Simulation summary

| compound | space group | system | theory | result | measured |
|---|---|---|---|---|---|
| yttria | Pbcn | - | DFT (r2SCAN) | calculated E_gap 4.89 eV | Y2O3 (Ia-3): band gap 5.6 eV (approximate value) |
| NaY2NbO6 | P21/c | - | hybrid DFT (HSE06) | calculated E_gap 5.30 eV | - |
| Na2Cu2IrO6 | C2/m | - | DFT (r2SCAN) | theoretical density 6.12 g/cm³; E_coh per atom 4.17 eV atom⁻¹ | - |
| MnFeO3 | Pnma | - | r²SCAN+rVV10 | maximum local moment m_max 3.43 μ_B; magnetisation μ0M 0.00 T; E(lowest non-FM order) − E(FM) -307 meV per magnetic atom | - |
| Li5Co2MnO8 | C2/m | - | r²SCAN+U | E_form -1.84 eV atom⁻¹ | - |
| Rb2MgPb | Cmcm | - | DFT (r2SCAN) | E_form -0.23 eV atom⁻¹ | - |
| thorium nitride bromide | P4/nmm | - | hybrid DFT (HSE06) | calculated Eg (direct) 3.79 eV | - |
| cobalt chromate | I-4 | transition: Néel | r²SCAN linear response, Monte Carlo | linear-response Néel temperature TN 38 K | CoCrO4 (phase not stated): Néel temperature 14 K |